DFT results

formula & system & functional & Bader charge of Mo (ground state) [e] & Bader charge of Mo (with the core hole, counting its charge) [e] \\
\hline
bare Mo(110) & surface Mo atom (bonded to 10 Mo, and to C and O of the adsorbate; 0.1 Å above the adsorbate-free surface's top heavy atom) beside intact adsorbed acetone, coverage 0.89 per nm² & r2SCAN on r2SCAN+rVV10 geometries & 0.33 & -0.13 \\